Simulation summary

crystal & space group & case & method & result \\
\hline
Ag3Pt & Pm-3m & (111) surface, 6.9 Å film & GGA-PBEsol & mean nearest-neighbour (NN) spacing 2.800 Å; slab thickness d between the centres of the outermost atoms 4.671 Å; shortest nearest-neighbor distance 2.761 Å \\
rhombohedral Mg2Cd2HgS5(11-20) slab & R3m & 6.1 Å thick layer & GGA-PBEsol & mean nearest-neighbour (NN) spacing 2.435 Å; slab thickness d between the centres of the outermost atoms 4.527 Å; shortest nearest-neighbor distance 2.364 Å \\
tetragonal NaMnP(100) slab & P4/nmm & 9.4 Å thick layer & GGA-PBE & mean nearest-neighbour (NN) spacing 2.496 Å; slab thickness d between the centres of the outermost atoms 7.853 Å; shortest nearest-neighbor distance 2.252 Å \\
tetragonal WSi2(001) slab & I4/mmm & 11.7 Å thick layer & GGA-PBEsol & mean nearest-neighbour (NN) spacing 2.561 Å; slab thickness d between the centres of the outermost atoms 10.29 Å; shortest nearest-neighbor distance 2.533 Å \\
WMo5 & C2/m & (100) surface, 15.4 Å film & r2SCAN meta-GGA & mean nearest-neighbour (NN) spacing 2.637 Å; slab thickness d between the centres of the outermost atoms 13.82 Å; shortest nearest-neighbor distance 2.506 Å \\
orthorhombic perovskite NaZnF3(001) slab & - & 5.4 Å thick layer & GGA-PBEsol & mean nearest-neighbour (NN) spacing 2.030 Å; slab thickness d between the centres of the outermost atoms 4.476 Å; shortest nearest-neighbor distance 1.895 Å \\
tetragonal YCuAsP(100) slab & P4/nmm & 5.7 Å thick layer & GGA-PBEsol & mean nearest-neighbour (NN) spacing 2.523 Å; slab thickness d between the centres of the outermost atoms 4.029 Å; shortest nearest-neighbor distance 2.238 Å \\
MgZnO2 & - & (11-20) film, about 8 Å thick ({110} on the underlying cubic axes), with Sn for the outermost Mg & GGA-PBEsol & mean nearest-neighbour (NN) spacing 2.026 Å; geometric thickness (center to center of the outermost atoms) 6.648 Å; nearest-neighbour separation between a substitutional atom and the host film 2.242 Å \\
WMoTe4 & Pmn21 & sheet, 1 layer & r²SCAN+D3(BJ) & mean nearest-neighbour (NN) spacing 2.738 Å; geometric thickness (center to center of the outermost atoms) 4.130 Å; a-axis lattice constant 3.478 Å; unit-cell parameter b 6.296 Å \\
wurtzite InSb(11-20) slab & - & 7.0 Å thick layer & GGA-PBE & mean nearest-neighbour (NN) spacing 2.858 Å; slab thickness d between the centres of the outermost atoms 5.194 Å; shortest nearest-neighbor distance 2.840 Å \\
hexagonal KCaCO3F(11-20) slab & P-6m2 & 7.7 Å thick layer & GGA-PBE & mean nearest-neighbour (NN) spacing 1.788 Å; slab thickness d between the centres of the outermost atoms 7.282 Å; shortest nearest-neighbor distance 1.275 Å \\
NiAs-type NiBi(10-10) slab & - & 7.2 Å thick layer & GGA-PBE & mean nearest-neighbour (NN) spacing 2.607 Å; slab thickness d between the centres of the outermost atoms 5.902 Å; shortest nearest-neighbor distance 2.514 Å \\
orthorhombic HfTiVN3(010) slab & Imm2 & 6.5 Å thick layer & GGA-PBE & mean nearest-neighbour (NN) spacing 2.073 Å; slab thickness d between the centres of the outermost atoms 4.508 Å; shortest nearest-neighbor distance 1.924 Å \\
tetragonal SnSi2(100) slab & I4/mmm & 8.3 Å thick layer & GGA-PBEsol & mean nearest-neighbour (NN) spacing 2.631 Å; slab thickness d between the centres of the outermost atoms 6.676 Å; shortest nearest-neighbor distance 2.422 Å \\
orthorhombic AgCu2Sn(100) slab & Ama2 & 4.4 Å thick layer & GGA-PBE & mean nearest-neighbour (NN) spacing 2.653 Å; slab thickness d between the centres of the outermost atoms 2.549 Å; shortest nearest-neighbor distance 2.515 Å \\
Cd5S4Se & Imm2 & (100) surface, 6.2 Å film & GGA-PBEsol & mean nearest-neighbour (NN) spacing 2.487 Å; slab thickness d between the centres of the outermost atoms 4.670 Å; shortest nearest-neighbor distance 2.452 Å \\
Bi2Te3 & R-3m & sheet, 1 layer & PBE+D3(BJ) & mean nearest-neighbour (NN) spacing 3.089 Å; geometric thickness (center to center of the outermost atoms) 7.576 Å; a-axis lattice constant 4.341 Å \\
AlP & - & (110) film, about 8 Å thick, with Sb for the outermost P & GGA-PBE & mean nearest-neighbour (NN) spacing 2.413 Å; geometric thickness (center to center of the outermost atoms) 7.109 Å; nearest-neighbour separation between a substitutional atom and the host film 2.582 Å \\
Ba2YNbO6 & Fm-3m & (110) surface, 5.9 Å film & r2SCAN meta-GGA & mean nearest-neighbour (NN) spacing 2.112 Å; slab thickness d between the centres of the outermost atoms 5.136 Å; shortest nearest-neighbor distance 1.828 Å \\
trigonal InGaNAs(11-20) slab & P3m1 & 3.7 Å thick layer & GGA-PBE & mean nearest-neighbour (NN) spacing 2.095 Å; slab thickness d between the centres of the outermost atoms 3.052 Å; shortest nearest-neighbor distance 1.879 Å \\
NbO & Pm-3m & (110) surface, 13.8 Å film & GGA-PBEsol & mean nearest-neighbour (NN) spacing 2.068 Å; slab thickness d between the centres of the outermost atoms 11.91 Å; shortest nearest-neighbor distance 2.026 Å \\
trigonal Mg2ZnS3(11-20) slab & P-3m1 & 9.1 Å thick layer & GGA-PBEsol & mean nearest-neighbour (NN) spacing 2.416 Å; slab thickness d between the centres of the outermost atoms 7.658 Å; shortest nearest-neighbor distance 2.298 Å \\
monoclinic NbWSe4 & Cm & ultrathin sheet, 1 layer thick & PBE+D3(BJ) & mean nearest-neighbour (NN) spacing 2.551 Å; geometric thickness (center to center of the outermost atoms) 3.434 Å; a-axis lattice constant 3.367 Å; unit-cell parameter b 5.827 Å \\
rhombohedral Ga2O3(11-20) slab & R-3 & 10.2 Å thick layer & GGA-PBE & mean nearest-neighbour (NN) spacing 1.855 Å; slab thickness d between the centres of the outermost atoms 10.30 Å; shortest nearest-neighbor distance 1.787 Å \\
Nb2Mo3 & - & (100) film, about 13 Å thick ({211} on the underlying cubic axes), with Re for the outermost Mo & GGA-PBE & mean nearest-neighbour (NN) spacing 2.629 Å; geometric thickness (center to center of the outermost atoms) 11.30 Å; nearest-neighbour separation between a substitutional atom and the host film 2.498 Å \\
VPtNi & Imm2 & (010) surface, 9.1 Å film & GGA-PBE & mean nearest-neighbour (NN) spacing 2.528 Å; slab thickness d between the centres of the outermost atoms 7.359 Å; shortest nearest-neighbor distance 2.475 Å \\
Fe2P-type Pd2Ge(10-10) slab & - & 17.3 Å thick layer & GGA-PBEsol & mean nearest-neighbour (NN) spacing 2.496 Å; slab thickness d between the centres of the outermost atoms 15.67 Å; shortest nearest-neighbor distance 2.413 Å \\
TiAl4 & - & film, in (001) orientation,, t_film ≈ 10 Å, surface ∥ parent {310}_cubic, outermost Al → Ni & GGA-PBE & mean nearest-neighbour (NN) spacing 2.521 Å; geometric thickness (center to center of the outermost atoms) 7.803 Å; nearest-neighbour separation between a substitutional atom and the host film 2.430 Å \\
tetragonal TiAl2(001) slab & I41/amd & 6.0 Å thick layer & GGA-PBEsol & mean nearest-neighbour (NN) spacing 2.722 Å; slab thickness d between the centres of the outermost atoms 4.185 Å; shortest nearest-neighbor distance 2.685 Å \\
α-quartz SiO2 & P3221 & (0001) surface, 9.1 Å film & GGA-PBEsol & mean nearest-neighbour (NN) spacing 1.592 Å; slab thickness d between the centres of the outermost atoms 8.155 Å; shortest nearest-neighbor distance 1.520 Å \\
TaN & - & film, in (10-10) orientation,, ≈8 Å thick, Ta → W substitution at the outermost Ta sites & GGA-PBEsol & mean nearest-neighbour (NN) spacing 2.060 Å; geometric thickness (center to center of the outermost atoms) 5.512 Å; nearest-neighbour separation between a substitutional atom and the host film 2.034 Å \\
monoclinic Mo2Te3S & Cm & ultrathin sheet, 3 layers thick & r²SCAN+rVV10 & mean nearest-neighbour (NN) spacing 2.563 Å; geometric thickness (center to center of the outermost atoms) 17.80 Å; mean interlayer spacing ⟨d⟩ 7.033 Å \\